Computed values

According to PBE+U, thortveitite-type manganous pyrophosphate has a largest on-site spin moment of 4.660 Bohr magnetons.
At the PET-OMat-S (machine-learned potential) level, Al2CS [P3m1, no. 156] shows a G_VRH of 58.38 GPa, a Young's modulus (Voigt–Reuss–Hill average) of 143.9 GPa, a C11 of 218.7 GPa, a C12 of 65.21 GPa, a C13 of 27.53 GPa and a C33 of 152.0 GPa.
According to rSCAN, an ultrathin sheet of AsP (-0.75% in-plane biaxial strain) has an ionization potential of 4.66 eV.
At the vdW-DF-C09 level, Bi2RuVO6 [P4/mmm, no. 123] (external pressure of 4 GPa) shows a calculated band gap of 0.00 eV.
According to DFT (PBEsol), NaMn3Fe2O8 [R3m] (at 3 GPa) has a unit-cell parameter a of 5.794 Å, a lattice parameter c of 14.14 Å, a ρ of 5.179 g/cm^3, a ⟨d_NN⟩ of 1.914 Å and a ⟨d⟩ from the Na site to its 4 NNs of 2.048 Å.
At the DFT (LDA) level, KBaInP2 [P-4m2] shows an E_form of -0.34 eV/atom.
At the DFT (PBE) level, ScInN2 [R-3m, no. 166] (ε_[0001] = +1.5%, uniaxial) shows a mean transverse strain ε_trans of -0.274 %.
At the DFT (PBE) level, Mg5S3SeTe [R3m, no. 160] shows a calculated band gap of 1.24 eV.
At the DFT (r2SCAN) level, NaLuS2 [R-3m] shows a frequency of the lowest Γ-point optical mode (negative values denote imaginary frequencies) of 122.6 cm⁻¹.
At the hybrid DFT (HSE06) level, an ultrathin sheet of HfSnS2Se2 (uniaxially strained in-plane by +2%, normal to a shortest lattice vector) (remark: doubtful) shows an electron affinity of 6.12 eV.
According to DFT (r2SCAN), AgNi [P4/mmm] (+2.4% uniaxial strain along [001], other dimensions held) has a calculated band gap of 0.00 eV.
At the PET-OMat-S (machine-learned potential) level, MoNbCo6 [P-6m2] shows an incompressibility of 223 GPa.